Calculated properties

At the r2SCAN+rVV10 level, the reaction 1/2 F2(g) → F(surface) on initially bare Si0.5Ge0.5(100), with buckled dimers (p(2×2)), after adsorbing 6.5 F per nm² (in-plane supercell area: 1.23 nm2) (remark: this method missed its lab check on metals; a rebuilt layer, which a real surface needn't reach; one random arrangement of the alloy) shows a mean energy change of the reaction on going from zero to this coverage of -4.50 eV and an average ΔE of reaction over the coverage range from 4.9 per nm² to the present coverage of -4.54 eV.
At the rev-vdW-DF2 level, AlCl3 adsorbed on Al-terminated RuAl(100) precovered with 3.1 (Cp) per nm² (periodic surface cell of 1.61 square nanometres) (remark: this method missed its lab check on clean surfaces; an adsorbed state may be short-lived) shows an adsorption energy E_ads (negative = bound) of -1.23 eV.